Simulation summary

Within r²SCAN, MnFe2PdNi2 (Pmmm) (remark: not the ground state) is found to have a DOS near E_F (about ±0.2 eV) of 0.588 states/eV per atom, a spin polarisation in the vicinity of the Fermi level of -54.66 % and a highest spin moment of any atom of 3.509 Bohr magnetons.